According to DFT-PBEsol, P substituting for S in In2S2Se (space group I41md) (1 in 16) has a substitution energy of 2.16 eV.
At the DFT-PBEsol level, the Ga<sub>Sn</sub> defect (next to 3 Ge and 1 Sn) in Sn<sub>5</sub>SiGe<sub>6</sub> (space group No. 1) (1 of 10 replaced) shows a substitution energy of -0.12 eV.
According to DFT (r2SCAN), the Ga<sub>In</sub> defect in ScInMn<sub>2</sub>O<sub>6</sub> (space group No. 146) (1 of 4 replaced) has a substitution energy of -0.20 eV.
At the optPBE-vdW level, the Hg<sub>Zn</sub> defect in ScAuZnIn (space group No. 216) (1 of 8 replaced) (remark: doubtful: it includes the strain energy of another functional's geometry) shows a substitution energy of 0.27 eV.